With DFT (r2SCAN), we obtain for a Sb-on-Ge substitution (Sb_Ge) in Ge2SiC [P-4m2] (site fraction 1/16) a density of states within about 0.4 eV of the Fermi level of 0.114 states/eV per atom.

Experiment gives GeO2 (P41212) a = 4.99, c = 7.06 Å (α-cristobalite type). Experiment gives GeO2 (rutile, P42/mnm) a density of 6.286 g/cm³ (293 K, X-ray). With DFT (PBE), we obtain for cristobalite-type germanium(IV) oxide [P41212] a lattice constant a of 5.078 Å, a lattice constant c of 7.313 Å, a density of 3.685 g/cm³, a mean distance to the nearest neighbour of 1.779 Å and a shortest distance between two atoms of 1.779 Å.

With DFT (PBE), we obtain for the (100) surface plane of Al2GaSbAs2 [I-4m2] (6.3 Å thick) a surface energy of 0.6 J/m².